Crystal, Method, Remark, Formation energy per atom [eV/atom]
a-Si0.41La0.3Al0.29O1.24N0.31, r²SCAN, a learned potential made the glass, -2.834
a-Ga10As40Te17.5Se32.5 (at.%), r2SCAN+D3, a learned potential made the glass, -0.0868
a-Ga12Ge33As15S40 (at.%), r2SCAN+D3, a learned potential made the glass, -0.232
a-Se50As40Sb10, r2SCAN+D3, a learned potential made the glass, -0.0427
amorphous Al38Si37Y25 oxynitride with 29% N, r²SCAN, a learned potential made the glass, -2.633
amorphous Si48.5Al40.5Y11 oxide, r²SCAN, a learned potential made the glass, -3.081
amorphous Al50La18Si18Ta14 oxide, r²SCAN, a learned potential made the glass, -3.186
a-(SiO2)0.621(La2O3)0.248(Al2O3)0.131, r²SCAN, a learned potential made the glass, -3.283